First-principles data

We ran vdW-DF3-opt2 on monoclinic Ge2 H6 K1 Rb1 (space group Pm) and found that its atomic volume is 16.8 Å³ per atom.